Computed values

According to optB88-vdW//rev-vdW-DF2, the surface reaction SiH<sub>2</sub>I<sub>2</sub>* → SiH<sub>2</sub>I* + I* on the (110) face of CsCl-type RuSi with mixed Ru–Si termination and 6.2 preadsorbed CO per nm² (0.97 nm² of surface per periodic cell) (remark: not checked against measurements; it may split as it lands) has an energy of reaction with all species adsorbed separately of -0.99 eV. According to harmonic transition-state theory on r2SCAN+rVV10//rev-vdW-DF2, Al–I bond scission in Al(Me-amd)I2* yielding Al(Me-amd)I* + I* on the Al/Ir termination of IrAl(110) (Me-amd: N,N'-dimethylacetamidinate) (remark: the same calculation in rev-vdW-DF2 missed its lab check on barriers; the barrier may be too low, as DFT didn't follow the whole path) has a lg(k<sub>rev</sub>/s⁻¹) at 300 °C, site-normalised, unit coverages of 2.9 and a log10 of the reactive uptake coefficient per gas-surface collision at T = 300 °C of 0.0. At the LAK on r2SCAN geometries level, an O atom (of a hydroxyl; neighbours Ga at 1.85 Å (which has 4 O), Zn at 1.97 Å (4 O); H at 0.984 Å; 0.98 Å from the defect) at interstitial H (charge +1; as a hydroxyl; nearest metals Ga at 2.4 Å, Zn at 2.5 Å, Ga at 2.6 Å, Zn at 3.1 Å and Zn at 3.1 Å) in amorphous Ga-Zn oxide (Ga:Zn = 1:1) (remark: such values missed their lab check; a learned potential made the glass; includes a lasting rearrangement of the glass; the sign means little, as η is near 1) shows a ¹⁷O quadrupolar coupling constant C_Q of -6.24 MHz and an asymmetry parameter η of the electric field gradient tensor of 0.84. According to TASK on r2SCAN geometries, C-substituted InAlP<sub>2</sub> (P-4m2, 12.5% of the Al sublattice, dopant concentration 1.4×10²¹ cm⁻³) (ordered alloy, neutral dopant supercell, cell not relaxed after doping (undoped r2SCAN lattice), m site, no spin-orbit) (remark: not checked against measurements; another form is close in energy, and other methods may prefer it; the valence band edge is ill-defined) has a calculated first moment of the lowest minority-spin in-gap impurity band above the VBM of 0.07 eV, a calculated bottom of the lowest in-gap impurity band (minority spin) above the VBM of -0.18 eV, a calculated lowest spin-minority gap impurity band, upper edge above the VBM of 0.38 eV, an electron filling of the lowest-energy minority-spin impurity band in the bandgap of 100 %, a PDOS weight on C of the lowest minority-spin in-gap impurity state of 1 % and a site-projected weight on the neighbors of C (lowest in-gap impurity band, minority spin) of 47 %. According to GGA-PBEsol, In/V co-substituted rutile TiO<sub>2</sub> (1 In and 1 V per 16 f.u., each replacing one Ti) (most stable configuration found, cell and ions fully relaxed, Cm symmetry) (remark: not checked against measurements) has a lowest zone-centre optical mode frequency (48-atom cell, LO–TO splitting neglected) of 63 1/cm and a maximum optical phonon frequency at Γ (48-atom cell, LO–TO splitting neglected) of 831 1/cm. At the G0W0@ωB97X-D3(BJ)//ωB97X-D3(BJ) level, gaseous TaF5(PMe3) (name: pentafluoro(trimethylphosphine)tantalum) (remark: not checked against measurements) shows a BE of occupied level 13 (levels counted from the highest, degeneracies grouped) of 16.7 eV, a BE of occupied level 14 (levels counted from the highest, degeneracies grouped) of 16.9 eV, a BE of occupied level 15 (levels counted from the highest, degeneracies grouped) of 18.9 eV, a BE of occupied level 16 (levels counted from the highest, degeneracies grouped) of 23.5 eV, a BE of occupied level 17 (levels counted from the highest, degeneracies grouped) of 25.4 eV and a BE of occupied level 18 (levels counted from the highest, degeneracies grouped) of 35.5 eV. According to transition-state theory on PBEsol with r2SCAN+rVV10's prefactor, a single B adatom on Cu(110) (remark: the same calculation in r2SCAN+rVV10 missed its lab check on barriers; the adatom is metastable, as it's lower once it enters or rearranges the surface) has a site-to-site jump frequency per path along the easiest direction at 25 °C of 1.5e+09 s⁻¹, a site-to-site jump frequency per path along the easiest direction at 100 °C of 8.6e+09 s⁻¹, a site-to-site jump frequency per path along the easiest direction at 250 °C of 6.3e+10 s⁻¹ and a site-to-site jump frequency per path along the easiest direction at 400 °C of 1.9e+11 s⁻¹. At the level of a mean-field microkinetic model on optB88-vdW//rev-vdW-DF2 (worse than guessing on published processes), thermal ALD of ZrAl3 on Al-terminated D023-ZrAl3(110) from Zr(N(CH3)2)3Cp, then AlI3, then H2 (doses: 10 Pa for 2 s then 100 Pa for 10 s then 100 Pa for 10 s, with 5 s purges) (remark: this model missed its lab check; the model has no sink for the precursor's carbon, so any that stays limits growth; saturation is unsure, as dense layers rebuild the surface; etching, with solid C favoured; that may be false, as this functional puts deposition too far uphill; the amount may depend on the film's assumed reach) shows a net Al atom uptake per ALD cycle at 400 °C of -11 atoms/nm² and a net Zr atom uptake per ALD cycle at 400 °C of -3.8 atoms/nm². According to r2SCAN+rVV10, layered hexagonal ZnO doped with 8.33 cat% Cd, held flat (Zn<sub>44</sub>Cd<sub>4</sub>O<sub>48</sub> SQS supercell, one configuration, coherent with wurtzite (0001) at +3% biaxial strain) has a cell volume per cation of 22.66 Å³, a lattice constant ratio (c/a) of 1.387 and a σ<sub>∥</sub> (mean in-plane stress, tensile positive) of -7.8 GPa. At the PBEsol on r2SCAN geometries level, interstitial P in amorphous Ru<sub>80</sub>P<sub>20</sub> (inserted into the largest voids, then relaxed, average over sites) (remark: not checked against measurements; a learned potential made the glass) shows an incorporation energy with respect to bulk P of -0.84 eV. According to RPBE on r2SCAN geometries, amorphous Pd<sub>80</sub>Si<sub>20</sub> with one Pd atom replaced by Zn (sample mean, one value per site) (remark: not checked against measurements; a learned potential made the glass) has a substitutional formation energy referenced to bulk Zn and bulk Pd of -0.14 eV. According to r²SCAN, P in place of Mo at the coincidence heterointerface of tetragonal MoSi<sub>2</sub>(110) and pure Ru(0001) (areal solute density 1/1.24 nm⁻², commensurate 7:19 surface cells, θ = 4.2°, ε(Ru) = 1.6%, 1.3%) (remark: not checked against measurements; an idealized interface, with no sites tried inside the Ru) has a minimum segregation energy over all sites, relative to a substitutional site in bulk MoSi<sub>2</sub> (negative if bound) of -3.64 eV. At the HSE level, a vanadium dopant on a Sb site in orthorhombic antimony selenide (Wyckoff position 4c, coordinated by 5 Se at an average distance of 2.84 Å) (remark: a charge may not be stable; this method missed its lab check) shows a lowest stable charge state of -2 e. At the r²SCAN level, the Cu-Cl complex (substitutional Cu and off-center substitutional Cl on two Ru sites) in ruthenium (space group P6<sub>3</sub>/mmc) (cell with 96 lattice sites, actual separation 2.81 Å, nominal site separation 2.71 Å, 1 bridging host atom, Cl 3-fold coordinated to Ru) shows a change in relaxation volume upon pair formation of 0.1 Å³, a max. displacement of a matrix atom of 0.10 angstrom, a QTAIM atomic charge q(Cu) of 0.07 e, a minimum Cu-Ru distance of 2.60 angstrom, a distance of the copper atom from its nominal lattice position of 0.08 angstrom and a QTAIM atomic charge q(Cl) of -0.48 e. At the CCSD(T)//ωB97X-D3(BJ) level, the gas-phase dissociative electron attachment e⁻ + S(NHMe)(NEtMe) → S(NHMe) + NEtMe⁻ (remark: not checked against measurements) shows a thermodynamic energy threshold E<sub>thr</sub> at 0 K of 1.53 eV. According to PBEsol on rescaled r2SCAN geometries, O bound to the Ta vacancy in Ta<sub>5</sub>N<sub>6</sub> (space group P6<sub>3</sub>/mcm) (energetically preferred Ta site, 2 Ta and 4 N around O, vacancy creation energy counted, O supplied by O<sub>2</sub> gas, removed Ta transferred to its elemental reservoir) (remark: not checked against measurements; the real crystal is probably full of vacancies, unlike this ideal one; a site further from the vacancy may bind it more) has a solution energy without ZPE correction of 1.83 eV and a ΔE<sub>sol</sub> (with r2SCAN ZPE correction) of 1.89 eV. At the rev-vdW-DF2 level, CH<sub>3</sub>OH* dissociation to CH<sub>3</sub>O* and H* on the Rh(211) surface with 1.7 preadsorbed EtCp ligands per nm² (1.78 nm² of surface per periodic cell) (remark: this method missed its lab check on clean surfaces' barriers) shows a barrier height from the adsorbed reactant to the transition state of 0.57 eV and an E<sub>a</sub> of the reverse step, with the products adsorbed apart as the reference of 1.08 eV. At the ωB97M-V/SMD//B3LYP-D4 level, acetolysis of the Si-N bond of the silicon nitride cluster model Si(OH)<sub>3</sub>-N(SiH<sub>3</sub>)<sub>2</sub> by acetic acid in aqueous solution (associative pathway, 3 additional explicit waters, etchant concentration 1 mol/L) (remark: this method missed its lab check; ωB97M-V's Si-N barriers are far below those from measured etch rates) shows an overall free-energy barrier ΔG‡ (25 °C, largest climb from the reactants or any earlier minimum) of 80.5 kJ/mol, a log₁₀(k<sub>TST</sub>/s⁻¹) per bond (25 °C, [etchant] = 1 M) of -1.3 and a dilute-limit log k at 25 °C (k = second-order Eyring rate constant per bond in M⁻¹ s⁻¹) of -1.3. At the RPBE//r2SCAN+rVV10 level, initially bare Si-Co-Si-trilayer-terminated CoSi<sub>2</sub>(111) after adsorption of 3.6 Br per nm² (simulation cell with a 1.10 nm² cross-section parallel to the surface) shows an electronic work function of 4.60 eV and a work-function difference, modified minus unmodified surface of -0.45 eV. According to HSE06 ΔSCF on r2SCAN+rVV10 geometries, a surface O atom (bonded to 3 Zn, and to In of the adsorbate; level with the adsorbate-free surface's top heavy atom; one of 2 alike) beside the adsorbed product of the step O-H* + O-InMe2* → (O)2InMe* + CH4 (earlier: InMe3 binds at O-H and loses Me as CH4) on hydroxylated w-ZnO(0001) with a bridging OH coverage of 5.6 nm⁻² (surface coverage 0.92 nm⁻²) (remark: its lab check passed, but had no case like this; the slab has an unscreened polarization field; the slab's own field lowers the top's lines by roughly 0.2 eV against the substrate's; the product may have lower forms) has an O 1s BE (vs. E<sub>vac</sub> of the adsorbate-free surface, one-point calibration to experiment) of 532.17 eV and an O 1s chemical shift referenced to the substrate's own O 1s line of -0.94 eV. According to r2SCAN+rVV10, a C atom (bonded to O and Co, and to Ni of the surface; one of 2 alike) of intact adsorbed dicobalt hexacarbonyl tert-butylacetylene on bare NiSi(010), in the setting Pnma, whose b is the shortest axis (coverage 0.44 per nm²) (remark: the thin slab distorts; the surface is metastable, as it has a lower form; partly dissociated, with a bond stretched by over 18%; a bond of the surface opens) has a C–O bond length of 1.18 angstrom, a C–Co bond length of 1.83 angstrom, a d(C–Ni_surf) of 1.98 angstrom and a z − z(top heavy atom of the adsorbate-free surface) of 1.9 angstrom. According to HSE06 ΔSCF on r2SCAN+rVV10 geometries, a surface Ge atom (bonded to 3 Ge, and to Mg of the adsorbate; 0.1 Å above the adsorbate-free surface's top heavy atom) beside the adsorbed product of the step Ge-H* + MgCp2 → Ge-Mg(C5H5)* + CpH on H/Ge(100)-(2×1) (1 ML, one H per dimer atom) (surface coverage 0.78 nm⁻²) (remark: its lab check passed, but had no case like this; a 3p hole stands in for the 3d one; the product may have lower forms) has a Ge 3d5/2 BE (vs. E<sub>vac</sub> of the adsorbate-free surface, one-point calibration to experiment) of 33.43 eV and a Ge 3d5/2 chemical shift referenced to the substrate's own Ge 3d5/2 line of -0.27 eV. According to r2SCAN on r2SCAN+rVV10 geometries, a B atom (bonded to 3 Cl, and to F of the surface) of intact adsorbed BCl3 on partially F-terminated AlN(0001) (three F to every four top Al atoms) (surface coverage 1.00 nm⁻²) (remark: the slab has an unscreened polarization field; a bond of the surface opens) has a ground-state q<sub>Bader</sub>(B) of 2.14 e, a Bader charge on core-ionised B, counting the hole's positive charge of 0.95 e and a ΔN<sub>Bader</sub> of the adsorbate (core-hole state minus ground state, overestimates charge transfer) of 0.35. At the HSE06 ΔSCF on r2SCAN geometries level, the N-Be pair (N<sub>As</sub>–Be<sub>Ga</sub>) in cubic gallium arsenide (charge -1, atom: Ga with 1 N at 2.06 Å and 3 As at 2.51 to 2.53 Å, 2.1 Å from the defect) (remark: such values missed their lab check, which had only other elements; one k-point can split like atoms by about 0.3 eV) shows a Ga 2p XPS chemical shift relative to the defect-free host of 0.10 eV. According to r2SCAN+rVV10 + harmonic transition-state theory on rescaled rev-vdW-DF2 geometries and vibrations, outward diffusion of S at the Al-terminated γ-TiAl(110) surface (indices of the four-atom cell, 1.5 S atoms/nm², from its most stable site up to 2.15 Å deep to that on the surface) (remark: not checked against measurements; the slab may have a lower magnetic state; metastable, as a structure with a displaced host atom lies lower; the saddle leads to a state with a displaced host atom) has a decadic logarithm of the 200 °C rate coefficient in s⁻¹ of 2.7, a decadic logarithm of the 300 °C rate coefficient in s⁻¹ of 4.6 and a decadic logarithm of the 400 °C rate coefficient in s⁻¹ of 5.9. At the r²SCAN level, InP (F-43m) with 6.25% of the In atoms replaced by Pb (1.2×10²¹ cm⁻³) (periodic dopant array, charge state q = 0, cell fixed to the undoped r2SCAN+rVV10 lattice, no SOC) (remark: not checked against measurements; its carriers are neither clearly free nor bound; the conduction band edge is ill-defined) shows a shift of the lowest majority-spin component of the split CBM relative to the undoped CBM of -0.503 eV, a majority-spin spectral weight of the lowest CBM sublevel of 62 %, a change in energy on doping of the second-lowest component of the split majority-spin conduction band edge of 0.440 eV and a majority-spin weight of the second-lowest level split from the CBM of 36 %. According to r2SCAN+rVV10, tBuOH adsorbed on bare monoclinic ZrO2(-111) (coverage 0.75 per nm², reacted: split into C4H9O (on Zr) and H (on O), 1 O-H bond opened) (remark: other products may be lower) has a reaction energy for chemisorption from the gas, with reaction at the surface (negative = exothermic) of -1.61 eV. At the PBEsol + harmonic transition-state theory on rescaled r2SCAN geometries and vibrations level, Cl diffusing interstitially in diniobium nitride (space group P-31m) (Cl on the N site with that N atom displaced, slowest direction, along [001]) (remark: not checked against measurements; the lowest interstitial has a host atom off its site, which may take a high barrier to reach; in the undisturbed crystal it would dissolve less, bind to vacancies more strongly and perhaps move faster; the small cell strains the saddle, raising its energy; most of the impurity would be trapped at vacancies, so a measured diffusivity would be lower; reaching this path from the most stable site may cost more) shows a log₁₀[D(100 °C)/(m² s⁻¹)] of -48.3, a log₁₀[D(400 °C)/(m² s⁻¹)] of -29.7, a log₁₀[D(800 °C)/(m² s⁻¹)] of -21.1, an activation energy for diffusion from the Arrhenius slope at 400 °C of 3.08 eV and a log₁₀ of the diffusivity prefactor in m²/s at 400 °C of -6.7. According to GGA-PBEsol, the band of the O-H stretch of weakly hydrogen-bonded OH bonded to two Al (the higher in wavenumber of 2 such; one mode per cell) at the reacting site before the step O-SiMe3* + ZnEt2 → O-ZnEt* + SiMe3Et (earlier: SiMe3(NMe2) binds at O-H and loses NMe2 as HNMe2) on hydroxylated α-Al<sub>2</sub>O<sub>3</sub>(0001) surface with 15.3 bridging OH groups per nm² (cell covering 1.4 square nanometres) (remark: not checked against measurements; rough, from few k-points) has an IR band intensity per simulation cell (sum over both field directions parallel to the surface) of 18 km/mol. According to r²SCAN, disilicon dinitride oxide (space group Cmc2<sub>1</sub>) (sinoite-type, axes ordered c < b < a, [100] uniaxial tension, transverse and shear stresses relaxed) (remark: past the first instability in r2SCAN) has a Si-O bond length (most elongated bond of this type) under a tensile strain of 30% of 1.877 angstrom, a Si-O bond length (most elongated bond of this type) under a tensile strain of 31.7% of 1.877 angstrom, a Si-O bond length (most elongated bond of this type) under a tensile strain of 32.5% of 1.878 angstrom and a Si-O bond length (most elongated bond of this type) under a tensile strain of 33.1% of 1.865 angstrom. According to transition-state theory on RPBE//r2SCAN+rVV10, the reaction N-H* + SiCl4 → N-SiCl3* + HCl (first ligand exchange) on β-phase Si<sub>3</sub>N<sub>4</sub>(0001) with surface group densities of 6.0 nm⁻² (NH<sub>2</sub>) and 6.0 nm⁻² (NH) (cell cross-section 1.50 nm² parallel to the surface) (remark: r2SCAN+rVV10 missed its lab check on barriers; a lower path may exist; this method's largest rise lies between other states) has a decadic logarithm of the rate per available site in 1/s, from the gas phase over the barrier, at 1 Torr and 100 °C of -10.2, a decadic logarithm of the rate per available site in 1/s, from the gas phase over the barrier, at 1 Torr and 200 °C of -7.8, a decadic logarithm of the rate per available site in 1/s, from the gas phase over the barrier, at 1 Torr and 300 °C of -6.3 and a decadic logarithm of the rate per available site in 1/s, from the gas phase over the barrier, at 1 Torr and 400 °C of -5.2. At the r2SCAN+rVV10 level, polar orthorhombic (Pca21) Hf<sub>0.5</sub>Zr<sub>0.5</sub>O<sub>2</sub> with Ge on 6.25% of the cation sites and Ti on 6.25% of the cation sites (no applied stress, one quasirandom Hf<sub>14</sub>Zr<sub>14</sub>Ge<sub>2</sub>Ti<sub>2</sub>O<sub>64</sub> supercell, single-domain homogeneous reversal by way of the T phase (P4_2/nmc)) (remark: not checked against measurements) shows a polarization switching barrier of 26.1 meV per formula unit, an energy of the polarization-reversed state with respect to the starting state, for a fixed dopant arrangement of 9.3 meV per formula unit and a spontaneous polarisation along c, taken as half the switched charge of 42.3 μC/cm2.